DFT results

According to PBE, Sn(TeO3)2 in P21/c has a net spin moment of 0.00 μB per atom.

According to r2SCAN, Cs2Te in Pnma has a net spin moment of 0.00 μB per atom.

According to r2SCAN+U, Bi2CuFeO6 in R3, no. 146 has a net spin moment of 0.30 μB per atom.

At the r2SCAN level, ZrIr2Sn2Sb in P3m1, no. 156 shows a net spin moment of 0.00 μB per atom.

At the r2SCAN level, GdTaN2 in P6_3/mmc, no. 194 shows a net spin moment of 1.75 μB per atom.

According to r2SCAN+U, Y3Fe2B3O12 in Ia-3d has a net spin moment of 0.00 μB per atom.

At the r2SCAN+U level, MnCrIr2O5F3 in Pmn21 shows a net spin moment of 0.00 μB per atom.

At the r2SCAN level, Li4CrMn2P3 in P4/nmm shows a net spin moment of 0.00 μB per atom.

At the r2SCAN level, SrAuAl3 in I4mm shows a net spin moment of 0.00 μB per atom.

At the r2SCAN level, LuTl2 in Cmmm, no. 65 shows a net spin moment of 0.00 μB per atom.

According to r2SCAN+rVV10, BiTaS3 in Pma2, no. 28 has a net spin moment of 0.00 μB per atom.

At the r2SCAN+U level, KMoO(PO4)Cl in P4/nmm shows a net spin moment of 0.00 μB per atom.

According to HSE06, SrBeP4O12 in C2, no. 5 has a net spin moment of 0.00 μB per atom.

At the r2SCAN+U level, Rb2MnF6 in Fm-3m, no. 225 (remark: the magnetic order is undecided) shows a net spin moment of 0.33 μB per atom.

According to r2SCAN0, Cs2LiAl3F12 in P4332 has a net spin moment of 0.00 μB per atom.

At the PBE level, BeCdP2Se in P2_1/c, no. 14 shows a net spin moment of 0.00 μB per atom.